## MgPtZn [Imma]
r²SCAN results
Bader volume averaged over Mg sites: 6.2 Å³
Bader volume averaged over Pt sites: 27.4 Å³
Bader volume averaged over Zn sites: 14.6 Å³

## In2Zr3OF12 [R-3m]
r²SCAN results
number of 2p electrons per oxygen atom in filled states: 4.9
centre of gravity of the occupied O 2p states with respect to the top of the valence band: -3.58 eV
number of 2p electrons per fluorine atom in filled states: 5.6
centre of gravity of the occupied F 2p states with respect to the top of the valence band: -4.85 eV

## Gd2AuAl6Si4 [#166]
r²SCAN results
formation energy from the elements: -0.4 eV/atom

## CaB2C6 [#42]
r²SCAN results
conduction-band effective mass along a: 0.23 m_e
electron effective mass m_e* along the c direction: 0.26 m_e
electron effective mass along the b axis: 1.1 m_e

## Na2HgPb [#63]
r²SCAN results
imaginary part of the interband dielectric function at 3 eV: 6.3
imaginary part of the interband dielectric function at 5 eV: 3.0

## V2MoO8 [#12]
r²SCAN results
V-site V_zz: 3.50 ×10²¹ V/m²
V quadrupolar asymmetry parameter η_Q: 0.29
unsigned quadrupole coupling constant (QCC) of V: 4.40 MHz
highest NQR transition frequency for V: 0.934 MHz
Mo-site V_zz: -6.51 ×10²¹ V/m²
Mo quadrupolar asymmetry parameter η_Q: 0.57

## Zr2ZnGa3 [#69]
r²SCAN results
number of 4p electrons per gallium atom in filled states: 2.5
centre of gravity of the occupied Ga 4p states with respect to the Fermi energy: -3.70 eV

## Zr2N [#164]
r²SCAN results
imaginary part of the interband dielectric function at 0.5 eV: 28
imaginary part of the interband dielectric function at 0.75 eV: 27
imaginary part of the interband dielectric function at 1 eV: 23
imaginary part of the interband dielectric function at 1.25 eV: 22
imaginary part of the interband dielectric function at 1.5 eV: 18
imaginary part of the interband dielectric function at 2 eV: 18

## Ba2MnZrSe5 [#36]
r2SCAN+rVV10 results
B/G: 1.91
P-wave velocity V_P: 3.68 km s⁻¹
transverse wave speed c_T: 2.04 km s⁻¹
Debye sound velocity v_D: 2.28 km s⁻¹
Debye temperature (Θ_D): 223 K
amorphous limit of the lattice thermal conductivity: 0.47 W m-1 K-1

## Mg30FeVO32 [#123]
r2SCAN+U results
formation energy from the elements: -3.0 eV/atom

## CsMgUSe3 [P21/m]
r2SCAN+rVV10 results
net magnetic moment μ: 0.5 μ_B/atom

## Na4BiSc3S8 [#166]
r²SCAN results
closest Sc–S contact distance: 2.62 Å
closest Bi–S contact distance: 2.76 Å
closest Na–S contact distance: 2.79 Å

## RuRh6Ga [#123]
r²SCAN results
reflectance at a wavelength of 450 nm: 71 %
reflectance at a wavelength of 550 nm: 77 %
reflectance at a wavelength of 633 nm: 78 %
reflectance at a wavelength of 650 nm: 78 %

## PtCuAg [P3m1]
r²SCAN results
imaginary part of the interband dielectric function at 3 eV: 9.3
imaginary part of the interband dielectric function at 5 eV: 5.2

## Fe15Si [Pm-3m]
r²SCAN results
unscreened Drude plasma frequency ħω_p: 4.56 eV
ħω of the lowest plasmon: 17.32 eV
plasmonic figure of merit −ε′/ε″ at 633 nm: 0.11
solar absorptance α_s (opaque): 38 %
visible light transmittance of a 10 nm film: 25 %
mean ε2 over 800–2500 nm (interband only, no Drude term): 41

## Sr4Cu2Al3 [#12]
r²SCAN results
average Bader charge of Sr: 1.03 e
average Bader charge of Cu: -1.65 e
average Bader charge of Al: -0.28 e